Computed values

We ran LAK on r2SCAN geometries on an In atom (bonded to 5 O at 2.03 to 2.48 Å) in amorphous In-Ga-Zn-O (In:Ga:Zn = 3:1:1) (defect-free, quenched sample 5) (remark: such values missed their lab check, which had only other elements; a learned potential made the glass) and found that its C_Q(¹¹⁵In) is 270 MHz.
When an In atom (bonded to 5 O; 2.48 Å from the defect) at interstitial H (charge -1; as H on metal; nearest metals Ga at 1.5 Å, In at 2.5 Å, Ga at 2.8 Å, Ga at 2.9 Å and Ga at 3.2 Å) in amorphous In-Ga oxide (In:Ga = 1:5) is calculated with r²SCAN (remark: such values missed their lab check, which had only other elements; a learned potential made the glass; usually not the lowest form at this charge), the C_Q(¹¹⁵In) is 125 MHz and the quadrupole asymmetry parameter η is 0.23.
We ran r²SCAN on an In atom (bonded to 5 O; 3.93 Å from the defect) at interstitial H (charge -1; as a hydroxyl; nearest metals In at 2.5 Å, In at 2.6 Å, In at 2.8 Å, In at 3.0 Å and In at 3.3 Å) in amorphous indium-gallium oxide (3:1 In:Ga) (remark: such values missed their lab check, which had only other elements; a learned potential made the glass; it may ionize in a larger cell; metals trap two of the electrons, and in HSE06 such forms are almost never as stable as charge +1) and found that its C_Q(¹¹⁵In) is -150 MHz and its quadrupole asymmetry parameter η is 0.85.
When an In atom (bonded to 6 O; 3.66 Å from the defect) at an O vacancy (charge +2; the missing O was bonded to 4 In; nearest metals In at 2.3 Å, In at 2.5 Å, In at 2.5 Å, In at 2.7 Å and In at 3.7 Å) in amorphous In2O3 is calculated with HSE06 on r2SCAN geometries (remark: such values missed their lab check, which had only other elements; a learned potential made the glass), the C_Q(¹¹⁵In) is 168 MHz.
When an In atom (bonded to 5 O and 1 H; to 5 O without the defect; 1.82 Å from the defect) at interstitial H (charge -1; as H on metal; nearest metals Zn at 1.7 Å, In at 1.8 Å, Ga at 2.8 Å, Ga at 2.9 Å and Ga at 3.4 Å) in amorphous In-Ga-Zn oxide (In:Ga:Zn = 1:4:1) is calculated with r²SCAN (remark: such values missed their lab check, which had only other elements; a learned potential made the glass; usually not the lowest form at this charge), the C_Q(¹¹⁵In) is -145 MHz and the quadrupole asymmetry parameter η is 0.77.
We ran HSE06 on r2SCAN geometries on an In atom (with a share of the trapped electrons; neighbours O at 2.17, 2.18, 2.19 and 2.30 Å; nearest metal In at 2.87 Å; 2.07 Å from the defect) at an O vacancy holding one H (charge -1; as H on metal; the missing O was bonded to 4 In; nearest metals In at 2.0 Å, In at 2.1 Å, In at 2.3 Å, In at 2.4 Å and In at 3.8 Å) in amorphous indium-gallium oxide (1:1 In:Ga) (remark: such values missed their lab check, which had only other elements; a learned potential made the glass; it may ionize in a larger cell; metals trap two of the electrons, and in HSE06 such forms are almost never as stable as charge +1) and found that its C_Q(¹¹⁵In) is 365 MHz and its quadrupole asymmetry parameter η is 0.59.
When an In atom (bonded to 5 O; to 6 O without the defect; 3.39 Å from the defect) at interstitial H (charge -1; as a hydroxyl; nearest metals Zn at 2.3 Å, Zn at 2.4 Å, Zn at 2.5 Å, Zn at 2.6 Å and In at 2.8 Å) in amorphous In-Ga-Zn-O (In:Ga:Zn = 2:1:3) is calculated with HSE06 on r2SCAN geometries (remark: such values missed their lab check, which had only other elements; a learned potential made the glass; metals trap two of the electrons, and in HSE06 such forms are almost never as stable as charge +1; includes a lasting rearrangement of the glass), the C_Q(¹¹⁵In) is 244 MHz.
When an In atom (bonded to 5 O; to 6 O without the defect; 2.04 Å from the defect) at an O vacancy (charge +2; the missing O was bonded to 3 In; nearest metals In at 2.0 Å, In at 2.0 Å, In at 2.2 Å, In at 3.4 Å and In at 3.4 Å) in amorphous indium-zinc oxide (2:1 In:Zn) is calculated with r²SCAN (remark: such values missed their lab check, which had only other elements; a learned potential made the glass), the C_Q(¹¹⁵In) is -118 MHz and the quadrupole asymmetry parameter η is 0.64.
We ran HSE06 on r2SCAN geometries on an In atom (with a share of the trapped electrons; neighbours O at 2.13, 2.19 and 2.36 Å; nearest metal Zn at 2.66 Å; 3.1 Å from the defect) at interstitial H (charge -1; as a hydroxyl; nearest metals Zn at 2.3 Å, Zn at 2.6 Å, In at 2.7 Å, In at 2.7 Å and In at 3.0 Å) in amorphous indium-zinc oxide (5:1 In:Zn) (remark: such values missed their lab check, which had only other elements; a learned potential made the glass; it may ionize in a larger cell; metals trap two of the electrons, and in HSE06 such forms are almost never as stable as charge +1; includes a lasting rearrangement of the glass) and found that its C_Q(¹¹⁵In) is -379 MHz and its quadrupole asymmetry parameter η is 0.73.
When an In atom (neighbours O at 2.11, 2.13, 2.16, 2.22, 2.33 and 2.39 Å; nearest metal Ga at 2.90 Å; 3.64 Å from the defect) at an O vacancy (charge +2; the missing O was bonded to 1 In, 2 Ga and 1 Zn; nearest metals Zn at 2.2 Å, Ga at 2.3 Å, Ga at 2.4 Å, In at 2.5 Å and Zn at 3.4 Å) in amorphous In-Ga-Zn-O (In:Ga:Zn = 3:1:2) is calculated with LAK on r2SCAN geometries (remark: such values missed their lab check, which had only other elements; a learned potential made the glass; the sign means little, as η is near 1), the C_Q(¹¹⁵In) is -188 MHz and the quadrupole asymmetry parameter η is 0.96.
When an In atom (bonded to 6 O; 3.70 Å from the defect) at an O vacancy (charge +2; the missing O was bonded to 1 In, 2 Ga and 1 Zn; nearest metals Zn at 2.4 Å, Ga at 2.5 Å, In at 2.8 Å, Ga at 2.9 Å and Ga at 3.5 Å) in amorphous In-Ga-Zn oxide (In:Ga:Zn = 3:2:1) is calculated with HSE06 on r2SCAN geometries (remark: such values missed their lab check, which had only other elements; a learned potential made the glass), the C_Q(¹¹⁵In) is -68 MHz.
We ran HSE06 on r2SCAN geometries on an In atom (bonded to 5 O; to 6 O without the defect; 3.14 Å from the defect) at interstitial H (charge -1; as H on metal; nearest metals Zn at 1.7 Å, Zn at 1.9 Å, In at 2.3 Å, Zn at 2.5 Å and Zn at 3.1 Å) in amorphous In-Ga-Zn-O (In:Ga:Zn = 5:1:6) (remark: such values missed their lab check, which had only other elements; a learned potential made the glass; usually not the lowest form at this charge; includes a lasting rearrangement of the glass) and found that its C_Q(¹¹⁵In) is 205 MHz.
We ran r²SCAN on an In atom (bonded to 6 O; 2.90 Å from the defect) at an O vacancy holding two H (charge +2; as one H on metal and a hydroxyl; the missing O was bonded to 3 Ga; nearest metals Ga at 1.8 Å, Ga at 2.3 Å, Ga at 2.7 Å, Ga at 3.0 Å and Ga at 3.0 Å) in amorphous In-Ga oxide (In:Ga = 1:2) (remark: such values missed their lab check, which had only other elements; a learned potential made the glass) and found that its C_Q(¹¹⁵In) is -231 MHz and its quadrupole asymmetry parameter η is 0.83.
When an In atom (bonded to 6 O; 3.77 Å from the defect) at interstitial H (charge +1; as a hydroxyl; nearest metals Zn at 2.5 Å, In at 2.7 Å, Zn at 2.7 Å, In at 2.8 Å and Ga at 3.1 Å) in amorphous In-Ga-Zn-O (In:Ga:Zn = 2:3:1) is calculated with HSE06 on r2SCAN geometries (remark: such values missed their lab check, which had only other elements; a learned potential made the glass; includes a lasting rearrangement of the glass), the C_Q(¹¹⁵In) is -257 MHz.
We ran r²SCAN on an In atom (bonded to 5 O; 3.83 Å from the defect) at an O vacancy (charge +2; the missing O was bonded to 1 In and 3 Zn; nearest metals Zn at 1.8 Å, Zn at 2.0 Å, Zn at 2.2 Å, In at 2.4 Å and Ga at 3.5 Å) in amorphous In-Ga-Zn-O (In:Ga:Zn = 1:1:4) (remark: such values missed their lab check, which had only other elements; a learned potential made the glass) and found that its C_Q(¹¹⁵In) is 265 MHz and its quadrupole asymmetry parameter η is 0.58.
We ran LAK on r2SCAN geometries on an In atom (bonded to 5 O; 3.67 Å from the defect) at an O vacancy (charge +2; the missing O was bonded to 1 In, 1 Ga and 1 Zn; nearest metals Ga at 1.8 Å, Zn at 2.1 Å, In at 2.4 Å, Zn at 3.3 Å and In at 3.4 Å) in amorphous In-Ga-Zn-O (In:Ga:Zn = 5:1:3) (remark: such values missed their lab check, which had only other elements; a learned potential made the glass) and found that its C_Q(¹¹⁵In) is -229 MHz.
We ran r²SCAN on an In atom (with a share of the trapped electrons; neighbours O at 2.07, 2.14, 2.20, 2.28 and 2.43 Å; nearest metal In at 2.85 Å; 1.89 Å from the defect) at an O vacancy with one H 2.9 Å away (charge -1; as H on metal; the missing O was bonded to 3 In; the metals nearest to the vacant site are In at 1.9 Å, In at 1.9 Å, In at 2.0 Å, Zn at 2.9 Å and Ga at 3.5 Å) in a-InGaZnO₄ (cooling rate 3 K/ps) (remark: such values missed their lab check, which had only other elements; a learned potential made the glass; metals trap two of the electrons, and in HSE06 such forms are almost never as stable as charge +1; includes a lasting rearrangement of the glass; the sign means little, as η is near 1) and found that its C_Q(¹¹⁵In) is 119 MHz and its quadrupole asymmetry parameter η is 0.93.
We ran HSE06 on r2SCAN geometries on an In atom (bonded to 6 O; 3.08 Å from the defect) at interstitial H (charge -1; as a hydroxyl; nearest metals Ga at 2.4 Å, Zn at 2.5 Å, In at 2.6 Å, Zn at 2.8 Å and Zn at 2.8 Å) in amorphous In-Ga-Zn oxide (In:Ga:Zn = 1:3:2) (remark: such values missed their lab check, which had only other elements; a learned potential made the glass; metals trap two of the electrons, and in HSE06 such forms are almost never as stable as charge +1) and found that its C_Q(¹¹⁵In) is 214 MHz.
We ran LAK on r2SCAN geometries on an In atom (bonded to 5 O at 2.06 to 2.53 Å) in amorphous In-Zn oxide (In:Zn = 1:2) (defect-free, quenched sample 7) (remark: such values missed their lab check, which had only other elements; a learned potential made the glass; the sign means little, as η is near 1) and found that its C_Q(¹¹⁵In) is -201 MHz.
We ran LAK on r2SCAN geometries on an In atom (bonded to 5 O and 1 H; to 6 O without the defect; 2.16 Å from the defect) at an O vacancy holding one H (charge +1; as H on metal; the missing O was bonded to 2 In and 1 Ga; nearest metals In at 1.8 Å, In at 2.2 Å, Ga at 2.8 Å, In at 3.2 Å and In at 3.6 Å) in amorphous In-Ga-Zn-O (In:Ga:Zn = 10:1:1) (remark: such values missed their lab check, which had only other elements; a learned potential made the glass) and found that its C_Q(¹¹⁵In) is 228 MHz.
We ran LAK on r2SCAN geometries on an In atom (bonded to 6 O at 2.06 to 2.36 Å) in amorphous indium-gallium oxide (2:1 In:Ga) (defect-free, quenched sample 3) (remark: such values missed their lab check, which had only other elements; a learned potential made the glass) and found that its C_Q(¹¹⁵In) is 305 MHz.
We ran LAK on r2SCAN geometries on an In atom (bonded to 6 O at 2.05 to 2.47 Å) in amorphous indium-zinc oxide (1:3 In:Zn) (defect-free, quenched sample 5) (remark: such values missed their lab check, which had only other elements; a learned potential made the glass) and found that its C_Q(¹¹⁵In) is -347 MHz.
We ran r²SCAN on an In atom (bonded to 5 O; 3.28 Å from the defect) at an O vacancy (charge +2; the missing O was bonded to 2 In, 1 Ga and 1 Zn; nearest metals Ga at 1.6 Å, Zn at 1.9 Å, In at 2.5 Å, In at 2.7 Å and In at 3.3 Å) in amorphous In-Ga-Zn-O (In:Ga:Zn = 2:1:2) (remark: such values missed their lab check, which had only other elements; a learned potential made the glass; includes a lasting rearrangement of the glass) and found that its C_Q(¹¹⁵In) is 106 MHz and its quadrupole asymmetry parameter η is 0.72.
We ran LAK on r2SCAN geometries on an In atom (bonded to 5 O; 2.51 Å from the defect) at interstitial H (charge +1; as a hydroxyl; nearest metals Zn at 2.3 Å, Zn at 2.4 Å, In at 2.5 Å, In at 2.7 Å and Zn at 2.9 Å) in amorphous indium-zinc oxide (1:5 In:Zn) (remark: such values missed their lab check, which had only other elements; a learned potential made the glass) and found that its C_Q(¹¹⁵In) is -176 MHz.
We ran r²SCAN on an In atom (bonded to 4 O; to 5 O without the defect; 2.65 Å from the defect) at an O vacancy (charge 0; the missing O was bonded to 3 In; nearest metals In at 2.0 Å, In at 2.3 Å, In at 2.6 Å, Zn at 3.2 Å and Zn at 3.3 Å) in amorphous indium-zinc oxide (1:1 In:Zn) (remark: such values missed their lab check, which had only other elements; a learned potential made the glass; it may ionize in a larger cell) and found that its C_Q(¹¹⁵In) is -117 MHz and its quadrupole asymmetry parameter η is 0.32.
We ran HSE06 on r2SCAN geometries on an In atom (bonded to 5 O; 3.54 Å from the defect) at an O vacancy (charge 0; the missing O was bonded to 1 In, 1 Ga and 1 Zn; nearest metals Ga at 1.7 Å, Zn at 1.9 Å, In at 2.4 Å, Zn at 3.0 Å and Zn at 3.5 Å) in amorphous In-Ga-Zn-O (In:Ga:Zn = 4:2:3) (remark: such values missed their lab check, which had only other elements; a learned potential made the glass) and found that its C_Q(¹¹⁵In) is -170 MHz.